## Sc2YAl3O9 in Cmmm
DFT (PBE) results
direction-averaged hole mass mh (harmonic mean): 0.725 m_0

## ordered Hf₀.₅Ti₀.₅O₂ in I4̄m2, [110], [001] shear strain component = +2.25%
DFT (PBEsol) results
remark: doubtful
direction-averaged hole mass mh (harmonic mean): 2.536 m_0

## RbLaSn₂O₆ in P4/mmm, +1.5% equibiaxial strain in (100), other strain components zero
DFT (PBEsol) results
remark: doubtful
direction-averaged hole mass mh (harmonic mean): 2.658 m_0
strain energy: 6.441 meV per atom

## In₄YSc₃N₈ in P3m1, -3% equibiaxial strain in (112̄0), other strain components zero
DFT (PBEsol) results
direction-averaged hole mass mh (harmonic mean): 1.393 m_0
strain energy: 25.26 meV per atom
average in-plane stress (tensile positive): -9.095 GPa

## Cs₂Zn₃N₂S in P6/mmm
DFT-LDA results
direction-averaged hole mass mh (harmonic mean): 0.905 m_0

## ordered Mg₀.₅Zn₀.₅S₀.₅Se₀.₅ in P3m1, (0001)-plane biaxial strain: -1%
DFT (PBE) results
direction-averaged hole mass mh (harmonic mean): 0.435 m_0
strain energy: 1.688 meV per atom
average in-plane stress (tensile positive): -1.088 GPa

## GeSiN₂O in P2₁, (100)-plane biaxial strain: +0.75%
DFT (PBE) results
remark: doubtful
direction-averaged hole mass mh (harmonic mean): 7.661 m_0

## ordered Hf₀.₇₅Zr₀.₂₅O₂ in Pmm2, (100)-plane biaxial strain: +2.25%
WC results
direction-averaged hole mass mh (harmonic mean): 1.196 m_0